1. Hf2Co3Al (R-3m): PET-OMat-S (machine-learned potential) G_H 80.09 GPa, Young's modulus (Voigt–Reuss–Hill average) 207.1 GPa, elastic stiffness constant C11 299.8 GPa, elastic stiffness constant C12 69.93 GPa, elastic stiffness constant C13 112.8 GPa, elastic stiffness constant C33 314.0 GPa
2. Ba3InO (Pm-3m): PET-OMAD-S (machine-learned potential) G_H 15.69 GPa, Young's modulus (Voigt–Reuss–Hill average) 40.65 GPa, elastic stiffness constant C11 49.65 GPa, elastic stiffness constant C12 24.82 GPa, elastic stiffness constant C44 18.35 GPa, ν_H 0.295
3. Ra2TlTaO6 (Fm-3m): DFT-PBEsol G_H 63.79 GPa, Young's modulus (Voigt–Reuss–Hill average) 165.9 GPa, elastic stiffness constant C11 217.2 GPa, elastic stiffness constant C12 99.07 GPa, elastic stiffness constant C44 67.15 GPa
4. FeIn2Cu3S6 (C2, No. 5): PET-OMat-S (machine-learned potential) (remark: not the ground state) G_H 24.64 GPa, Young's modulus (Voigt–Reuss–Hill average) 66.18 GPa, highest Γ-point phonon frequency of the simulation cell 325.8 cm⁻¹, mixing enthalpy with respect to P-4m2 CuInS2 and P-4m2 CuFeS2 -3.678 meV/atom, ν_H 0.343, longitudinal sound velocity v_l (polycrystalline) 4.786 km s⁻¹